First-principles data

a Ge dangling bond (backed by three Ge) with added H near the interface of HfO2 on Ge(001), 0.4 Å into the Ge from interface 1, the upper (001) face of Ge against HfO2 by HISS (remark: one site in one model; a lower structure may be missing; not checked against measurements) => energy of passivation with H2 molecules as the source or sink of atoms (EF midway between the Ge VBM and CBM, negative if exothermic) -0.51 eV
F adatom on Si-terminated C54-TiSi2(111) with 8.8 preadsorbed Si atoms per nm², surface cell area 1.36 nm² by rev-vdW-DF2 => shortest interfacial F–Si bond, adsorbate F to surface Si 1.62 Å
amorphous Al2O3 with 7.2 OH per nm², surface Al atom (bonded to 5 O, and to O of the adsorbate; 2.1 Å below the adsorbate-free surface's top heavy atom) beside intact adsorbed CoCp(CO)2, coverage 0.90 per nm² by r²SCAN ΔSCF on r²SCAN+rVV10 geometries (remark: its lab check passed, but had no case like this; one small patch, and a learned potential made the glass; the surface is metastable, as it has a lower form; its calibration, in a metal, may not carry over) => Al 2p3/2 binding energy (referenced to the vacuum level of the adsorbate-free surface, calibrated to one measured line) 80.01 eV
an N dangling bond (backed by two Si and one Ga) near the interface of Si3N4 on the polar faces of GaN, 1.4 Å into the amorphous Si3N4 from interface 1, the Ga face, (0001), of GaN against Si3N4, total charge 0, reaction: N• + H2 → N-H + H by r2SCAN meta-GGA (remark: one path at one site in one model; only H's modes are counted; not checked against measurements) => ZPE(TS) − ZPE(initial state), H isotope -0.086 eV, zero-point energy correction to the forward activation energy, with deuterium -0.061 eV, ZPE correction to the reverse activation energy (H) -0.061 eV, zero-point correction to the reverse barrier with deuterium -0.043 eV, ZPE(final state) − ZPE(initial state), H isotope -0.025 eV, change in reaction energy due to zero-point energy, deuterated -0.018 eV
gaseous HfEtCl3, name: trichloro(ethyl)hafnium by ωB97X-D3(BJ) => centre-to-ligand Hf–C distance 2.172 Å, centre-to-ligand Hf–Cl distance 2.328 Å, smallest C–Hf–Cl bond angle 105 deg, largest ∠C–Hf–Cl 106 deg, smallest chlorine–hafnium–chlorine angle 113 deg, ∠(Cl–Hf–Cl)_max 114 deg
CH2NCH2 on δ-Ni2Si(100), Ni-terminated, in the b < a < c axis setting by r²SCAN+rVV10//rev-vdW-DF2 (remark: the same calculation in rev-vdW-DF2 missed its lab check) => formation energy taking CH4(g), NH3(g) and H2(g) as reference states 2.49 eV
clean Cu(111), tetrakis(dimethylamido)hafnium adsorbed on a full inhibitor layer of butyl(dimethylamino)dimethylsilane (bound by SiMe2(nBu)(NMe2) → SiC8H20N* + ½ H2; 1.3 per nm²), 1.48 nm² supercell by rev-vdW-DF2//r²SCAN+rVV10 (remark: not checked against measurements) => energy of molecular adsorption, with negative values meaning bound -0.74 eV
RhSi (Pnma), (101) surface, outer planes as cut: Rh2/Si/Si/Si at depths of 0.0/0.2/0.7/1.8 Å, axes: 5.6 × 3.1 × 6.4 Å by rev-vdW-DF2 (remark: not checked against measurements) => γ_surf 2.27 J/m2